Calculated properties

* yttrium oxytungstate(010) in P2_12_12_1, top layer Y, then O: DFT (r2SCAN) surface energy σ 1.1 J m⁻²
* gamma-orthorhombic boron(001), top layer B, then B and 3 B, from the bulk band edges: hybrid DFT (HSE06) IP 5.2 eV
* AsPO5(001) in P2_12_12_1, top layer 2 O, then As, from the bulk band edges: DFT (r2SCAN) CBM depth below vacuum 7.0 eV
* Ta2Bi4O11 in P-1, electron trapped by its own lattice distortion: DFT (r2SCAN) polaron self-trapping energy 0.51 eV, trap level below the conduction band edge 1.62 eV, lattice distortion energy 1.11 eV
* Mn5GeB2(110) in I4/mcm, top layer 2 Mn, then Mn2Ge2 and, on the other side, top layer B, then Mn4B2: DFT (r2SCAN) mean specific surface energy 2.00 J m⁻², azimuthally averaged mean surface stress (tensile > 0) 0.5 N/m
* TaTi2Se6 in P-31m: r2SCAN+rVV10 monolayer strain on release from the crystal 0.0 %, layer-to-layer distance in the crystal 6.16 Å, d_min (interlayer, atom to atom) 3.65 Å
* pyrite-type ruthenium disulfide(100) in Pa-3, top layer S, then Ru: DFT (r2SCAN) surface energy σ 1.3 J m⁻²
* MgAl2 in I41/amd, (101) surface, ending in Al over Al, Al and Mg: DFT (r2SCAN) azimuthally averaged tensile surface stress 1.3 N/m